Calculated properties

| Compound | System | Theory | Remark | Result |
|---|---|---|---|---|
| Ce-doped t-ZrO2 (P42/nmc, 6.25% Ce on cation sites) | film constrained in plane to the (111) net of the polar phase, biaxially strained by -1%, own lowest-energy orientation, alloy modeled by one Zr30Ce2O64 SQS | r2SCAN+rVV10 | - | effective coordination number of Ce 7.6; mean Ce bond length 2.290 Å; effective coordination number of Zr 6.7; mean Zr bond length 2.156 Å; effective coordination number of O 3.4; mean O bond length 2.164 Å |
| Ce-doped polar orthorhombic Hf0.5Zr0.5O2 (Pca2₁) with Ce on 12.5% of cation sites | (001)-oriented film at 0% biaxial strain, single Hf14Zr14Ce4O64 special quasirandom structure | r2SCAN+rVV10 | - | effective coordination number of Ce 6.8; mean Ce bond length 2.270 Å; effective coordination number of Hf 6.8; mean Hf bond length 2.137 Å; effective coordination number of Zr 6.7; mean Zr bond length 2.149 Å |
| tetragonal (P42/nmc) HfO2 with Ce on 12.5% of the cation sites | clamped to the polar phase's (111) plane at +2% biaxial strain, in its own lowest orientation, one quasi-random Hf28Ce4O64 cell | r2SCAN+rVV10 | the tetragonal cell is distorted, and is tetragonal only on average | effective coordination number of Ce 7.4; mean Ce bond length 2.310 Å; effective coordination number of Hf 6.5; mean Hf bond length 2.133 Å; effective coordination number of O 3.3; mean O bond length 2.153 Å |
| Ce-doped t-ZrO2 (P42/nmc, 12.5% Ce on cation sites) | film constrained in plane to the (001) net of the polar phase, biaxially strained by -2%, own lowest-energy orientation, alloy modeled by one Zr28Ce4O64 SQS | r2SCAN+rVV10 | - | effective coordination number of Ce 7.6; mean Ce bond length 2.297 Å; effective coordination number of Zr 6.6; mean Zr bond length 2.153 Å; effective coordination number of O 3.4; mean O bond length 2.170 Å |
| antipolar orthorhombic (Pbca) HfO2 with Ce on 6.25% of the cation sites | clamped to the polar phase's (111) plane at +2% biaxial strain, in its own lowest orientation, one quasi-random Hf30Ce2O64 cell | r2SCAN+rVV10 | - | effective coordination number of Ce 6.8; mean Ce bond length 2.281 Å; effective coordination number of Hf 6.8; mean Hf bond length 2.151 Å; effective coordination number of O 3.4; mean O bond length 2.155 Å |
| polar orthorhombic (Pca21) Hf0.5Zr0.5O2 with Ce on 6.25% of the cation sites | clamped to the polar phase's (111) plane at +1% biaxial strain, in its own lowest orientation, one quasi-random Hf15Zr15Ce2O64 cell | r2SCAN+rVV10 | - | effective coordination number of Ce 6.7; mean Ce bond length 2.269 Å; effective coordination number of Hf 6.7; mean Hf bond length 2.142 Å; effective coordination number of Zr 6.7; mean Zr bond length 2.153 Å |